Calculated properties

1. otherwise clean Si(001)-2×1 at ε∥ = −3.0%, reaction SiH2* → SiH* + H* (decomposition of an adsorbed fragment; the group's H moves to a surface Si atom that is bonded to its site) bridging neighbouring atoms of two dimers in one row (Si and Si), surface cell area 2.22 nm²: transition-state theory on HSE06-D3(BJ)//r2SCAN+rVV10 (remark: r2SCAN+rVV10 missed its lab check on barriers; a spin crossing wasn't calculated; a state with two lone dangling bonds may have a lower, spin-polarized form) common logarithm of the reaction rate constant over the barrier (s⁻¹) at T = 400 °C 5.5, common logarithm of the reaction rate constant over the barrier (s⁻¹) at T = 600 °C 7.2, common logarithm of the reaction rate constant over the barrier (s⁻¹) at T = 800 °C 8.3, common logarithm of the reaction rate constant over the barrier (s⁻¹) at T = 1000 °C 9.1
2. α-cristobalite SiO2(101) with 4.9 NH2 per nm², reaction NH2* + aniline → NHPh* + NH3 (surface group's replacement), 1.63 nm² cell: transition-state theory on HSE06-D3(BJ)//r2SCAN+rVV10 with a ωB97M-V cluster correction (remark: not checked against measurements; the surface is metastable, as it has a lower form) decadic logarithm of the unimolecular rate constant (s⁻¹) for reaction of the adsorbed complex at 100 °C -9.3, decadic logarithm of the unimolecular rate constant (s⁻¹) for reaction of the adsorbed complex at 200 °C -4.7, decadic logarithm of the unimolecular rate constant (s⁻¹) for reaction of the adsorbed complex at 300 °C -1.8, decadic logarithm of the unimolecular rate constant (s⁻¹) for reaction of the adsorbed complex at 400 °C 0.3
3. bare Si(001)-2×1 capped with three atomic layers of Ge, reaction BH3(g) → BH2* + H* (dissociative adsorption) at the two atoms of one dimer (bare Ge and bare Ge), surface cell area 2.36 nm²: transition-state theory on HSE06-D3(BJ)//r2SCAN+rVV10 (remark: r2SCAN+rVV10 missed its lab check on barriers) log k (base 10, s⁻¹) referenced to the adsorbed state, T = 400 °C 12.2